Calculated properties

Crystal  Space group  Case  Theory  Remark  Result
monoclinic ZrO2  P2_1/c  substitutional Sr impurity at the Zr site complexed with a substitutional Si impurity at the Zr site, charge -1, spin 1/2, about C1 symmetry, nucleus: Zr with 7 O at 2.08 to 2.27 Å, 2.27 Å from the atom with the most spin  DD-PBE0 on HSE06 geometries  this charge is never the stable one  ⁹¹Zr nuclear quadrupole coupling constant (NQCC) -35.4 MHz; local spin population from Voronoi analysis -0.015 electrons
HfZrO4  Pc  Sc on Hf's site next to Ti on Hf's site, polar orthorhombic phase, Hf and Zr in alternate (001) planes, charge 0, spin 1/2, about C1 symmetry, nucleus: Zr with 7 O at 2.02 to 2.29 Å, 2.28 Å from the atom with the most spin  HSE06 hybrid DFT  not checked against measurements; a lower, rearranged state exists  ⁹¹Zr nuclear quadrupole coupling constant (NQCC) -36.4 MHz; asymmetry parameter of the electric-field-gradient (EFG) tensor 0.50
ZrSiO4  I4_1/amd  O vacancy complexed with a substitutional N impurity at the O site, charge +2, spin 1/2, about Cs symmetry, nucleus: Zr with 6 O at 2.05 to 2.33 Å and 1 N at 2.23 Å, 2.23 Å from the atom with the most spin  PBEsol on HSE06 geometries  -  ⁹¹Zr nuclear quadrupole coupling constant (NQCC) -56.5 MHz; local spin population from Voronoi analysis -0.008 electrons
m-HfO2  -  substitutional Zr impurity at the Hf site complexed with a substitutional Y impurity at the Hf site, charge +1, spin 1, about C1 symmetry, nucleus: Zr with 7 O at 2.00 to 2.27 Å, part of the defect, 3.65 Å from the atom with the most spin  r2SCAN on HSE06 geometries  the sign means little, as η is near 1  ⁹¹Zr nuclear quadrupole coupling constant (NQCC) -27.3 MHz